When Mg₂AgGaSeO₃ in Cm, no. 8 is calculated with HSE, the E_f is -1.69 eV/atom. When HfZrTiTe₆ in Cm, no. 8 (uniaxial strain ε = +2% along [010]) is calculated with HSE06+D3(BJ), the theoretical energy gap is 0.00 eV. We ran rVV10 on C₈H₆I₄ in P-1, no. 2 (at 3 GPa) and found that its lowest optical phonon frequency at Γ (imaginary shown as negative) is 34.23 1/cm. We ran GGA-PBEsol on Sr₂SnGeP₄ in I-4, no. 82 (remark: without LO-TO splitting) and found that its highest optical phonon frequency at Γ is 374 1/cm. When Zr₂N₂Te in Immm, no. 71 (biaxially strained by +3% in the (001) plane, cell otherwise fixed) is calculated with r²SCANh, the theoretical energy gap is 0.91 eV. When NaCl-type gallium(II) telluride (uniaxial strain ε = -0.75% along [001]) is calculated with HSE, the density of states N(E) averaged over approximately EF ± 0.2 eV is 0.391 states/eV per atom, the Fermi velocity averaged over the Fermi surface is 11.50 10⁵ m/s, the energy difference ΔE with respect to the unstrained lattice is -0.231 meV atom⁻¹ and the uniaxial stress (tension positive) is 0.204 GPa. When SiGeC₂ in P3m1, no. 156 (at 2 GPa) is calculated with r²SCAN, the conduction-band effective mass is 0.38 m_0. We ran DFT-LDA on Hf₅Ni₄Ge in P4/mmm, no. 123 and found that its density of states N(E) averaged over approximately EF ± 0.2 eV is 0.801 states/eV per atom.